DFT results

| Compound | System | Functional | Remark | Thermodynamic threshold (T = 0 K) [eV] |
|---|---|---|---|---|
| dissociative electron capture by gaseous AlCl(NH2) to give Al(NH2) + Cl⁻ | - | B2GP-PLYP-D3(BJ)//ωB97X-D3(BJ) | not checked against measurements | -0.19 |
| reaction F3NO(g) + e⁻ → NF3⁺(g) + O⁻(g) + e⁻ | - | CCSD(T)//ωB97X-D3(BJ) | not checked against measurements | 14.01 |
| gas-phase electron-impact dissociative ionization Mo(PF3) + e⁻ → Mo⁺ + PF3 + 2e⁻ | - | ωB97M-V//ωB97X-D3(BJ) | not checked against measurements; a ground state's spin is unsure | 6.96 |
| gas-phase dissociative ionization e⁻ + Rh(iPr-amd)(CO) → Rh(iPr-amd) + CO⁺ + 2 e⁻ | iPr-amd: N,N'-diisopropylacetamidinato | ωB97M-V//ωB97X-D3(BJ) | not checked against measurements; a ground state's spin is unsure; spin-contaminated | 16.35 |
| the gas-phase dissociative ionization e⁻ + TaCl5(NHMe2) → TaCl4(NHMe2) + Cl⁺ + 2 e⁻ | - | B2GP-PLYP-D3(BJ)//ωB97X-D3(BJ) | not checked against measurements | 16.67 |
| gas-phase dissociative ionization e⁻ + SnMe2I → SnMe2 + I⁺ + 2 e⁻ | - | PBE0-D3(BJ)//ωB97X-D3(BJ) | not checked against measurements | 12.33 |
| gas-phase dissociative electron attachment e⁻ + SiH2(OMe)2 → SiH2(OMe) + OCH3⁻ | - | r2SCAN-D4//ωB97X-D3(BJ) | not checked against measurements | 3.29 |
| gas-phase dissociative electron attachment e⁻ + Zr(OtBu)3 → Zr(OtBu)2 + OtBu⁻ | - | r2SCAN-D4//ωB97X-D3(BJ) | not checked against measurements | 3.46 |
| gas-phase dissociative electron attachment e⁻ + SiMe(OH)2 → SiMe(OH) + OH⁻ | - | r2SCAN-D4//ωB97X-D3(BJ) | not checked against measurements | 2.49 |
| the gas-phase ion-pair formation e⁻ + H2SO4 → SO2(OH)⁺ + OH⁻ + e⁻ | parent molecule: sulfuric acid | B2GP-PLYP-D3(BJ)//ωB97X-D3(BJ) | not checked against measurements | 11.55 |
| gas-phase DI channel e⁻ + TaO(NH2)3 → 2e⁻ + Ta(NH2)3⁺ + O | - | ωB97M-V//ωB97X-D3(BJ) | not checked against measurements | 13.93 |
| gas-phase ion-pair formation e⁻ + GeEt2Cl2 → GeEtCl2⁻ + C2H5⁺ + e⁻ | - | B2GP-PLYP-D3(BJ)//ωB97X-D3(BJ) | not checked against measurements | 8.50 |
| gas-phase dissociative electron attachment e⁻ + BMe2(StBu) → BMe(StBu)⁻ + CH3 | - | ωB97M-V//ωB97X-D3(BJ) | not checked against measurements | 3.71 |
| Cl⁻ + AlCl(OCH2CF3)⁺ (rearranged) ion-pair channel of gas-phase AlCl2(OCH2CF3) under electron impact | - | PBE0-D3(BJ)//ωB97X-D3(BJ) | not checked against measurements | 8.19 |
| the gas-phase dissociative ionization e⁻ + Ru(C2H4)(CO) → Ru(C2H4)⁺ + CO + 2 e⁻ | - | r2SCAN-D4//ωB97X-D3(BJ) | not checked against measurements; a ground state's spin is unsure | 9.23 |
| the gas-phase dissociative ionization e⁻ + HfF3(NMe2) → HfF2(NMe2) + F⁺ + 2 e⁻ | - | B2GP-PLYP-D3(BJ)//ωB97X-D3(BJ) | not checked against measurements | 24.24 |